Simulation summary

With r2SCAN with HSE06 band edges, we obtain for a missing nitrogen atom (v_N) in γ-Sn3N4 a number of unpaired electrons per defect of charge +3 of 0.00, a number of unpaired electrons per defect of charge +2 of 1 and a number of unpaired electrons per defect of charge +1 of 0.00.

Calculations on cobalt in an interstitial position (Co_i) in alpha-GeTe in No. 160 with r2SCAN+rVV10 with HSE06 band edges yield a number of unpaired electrons per defect of charge +1 of 2 and a number of unpaired electrons per defect of charge -1 of 0.00.

With r2SCAN+rVV10 with HSE06 band edges, we obtain for W vacancy in W3Te2Se4 in P-6m2 (site 1a at 0 0 0) a number of unpaired electrons per defect of charge +2 of 0.00 and a number of unpaired electrons per defect of charge +1 of 1.

Calculations on indium at the tin position (In_Sn) in MgSn2O3 in No. 62 (4c site (0.27, 0.25, 0.5)) with r2SCAN with HSE06 band edges (remark: further charges may be stable) yield a number of unpaired electrons per defect of charge 0 of 1 and a number of unpaired electrons per defect of charge -1 of 0.00.

Calculations on a rhodium interstitial (Rh_i) in ZnRh2O4 spinel with r2SCAN with HSE06 band edges (remark: further charges may be stable) yield a number of unpaired electrons per defect of charge +3 of 0.00, a number of unpaired electrons per defect of charge +2 of 1 and a number of unpaired electrons per defect of charge 0 of 1.

With r2SCAN with HSE06 band edges, we obtain for interstitial Ta in M'-LuTaO4 in P2/c a number of unpaired electrons per defect of charge +5 of 0.00, a number of unpaired electrons per defect of charge +4 of 1, a number of unpaired electrons per defect of charge +3 of 0.00, a number of unpaired electrons per defect of charge +2 of 1, a number of unpaired electrons per defect of charge +1 of 0.00 and a number of unpaired electrons per defect of charge 0 of 1.

With r2SCAN with HSE06 band edges, we obtain for zirconium at the scandium position (Zr_Sc) in Ba3Sc4O9 in No. 166 (6c site (0, 0, 0.16)) a number of unpaired electrons per defect of charge +1 of 0.00, a number of unpaired electrons per defect of charge 0 of 1 and a number of unpaired electrons per defect of charge -1 of 2.

With r2SCAN with HSE06 band edges, we obtain for Ni on Mg's site in chalcopyrite MgSiAs2 in I-42d a number of unpaired electrons per defect of charge +1 of 1, a number of unpaired electrons per defect of charge 0 of 2 and a number of unpaired electrons per defect of charge -1 of 1.

With r2SCAN with HSE06 band edges, we obtain for sulfur at the nitrogen position (S_N) in Ba2MgC6O6N6 in No. 148 (remark: further charges may be stable) a number of unpaired electrons per defect of charge +1 of 0.00, a number of unpaired electrons per defect of charge 0 of 1 and a number of unpaired electrons per defect of charge -1 of 0.00.

Calculations on V vacancy in VO(PO4) in P4/n with r2SCAN+rVV10 with HSE06 band edges (remark: further charges may be stable) yield a number of unpaired electrons per defect of charge +1 of 0.00, a number of unpaired electrons per defect of charge 0 of 1, a number of unpaired electrons per defect of charge -1 of 0.00 and a number of unpaired electrons per defect of charge -5 of 0.00.

With r2SCAN with HSE06 band edges, we obtain for a beryllium interstitial (Be_i) in BeCN2 in No. 122 a number of unpaired electrons per defect of charge +2 of 0.00, a number of unpaired electrons per defect of charge +1 of 1, a number of unpaired electrons per defect of charge 0 of 0.00, a number of unpaired electrons per defect of charge -1 of 1 and a number of unpaired electrons per defect of charge -2 of 0.00.

With r2SCAN with HSE06 band edges, we obtain for aluminum at the germanium position (Al_Ge) in beta-Ge3N4 (remark: further charges may be stable) a number of unpaired electrons per defect of charge 0 of 1 and a number of unpaired electrons per defect of charge -1 of 0.00.

With r2SCAN with HSE06 band edges, we obtain for carbon at the oxygen position (C_O) in Sn3O4 in No. 135 (Wyckoff position 8h (0.1, 0.62, 0)) (remark: further charges may be stable) a number of unpaired electrons per defect of charge 0 of 0.00, a number of unpaired electrons per defect of charge -1 of 1 and a number of unpaired electrons per defect of charge -2 of 0.00.

With r2SCAN+rVV10 with HSE06 band edges, we obtain for a missing cesium atom (v_Cs) in CsTmS2 in No. 166 (remark: further charges may be stable) a number of unpaired electrons per defect of charge 0 of 1 and a number of unpaired electrons per defect of charge -1 of 0.00.

Calculations on lithium at the silver position (Li_Ag) in AgAuCl4 in No. 15 with r2SCAN+rVV10 with HSE06 band edges yield a number of unpaired electrons per defect of charge +1 of 1 and a number of unpaired electrons per defect of charge 0 of 0.00.

Calculations on boron at the silicon position (B_Si) in Si(CN2)2 in No. 224 with r2SCAN with HSE06 band edges (remark: further charges may be stable; The perfect crystal gains by a distortion that a defect or a carrier set off in another calculation, so it is probably unstable at 0 K, and these numbers are for the undistorted form) yield a number of unpaired electrons per defect of charge 0 of 1 and a number of unpaired electrons per defect of charge -1 of 0.00.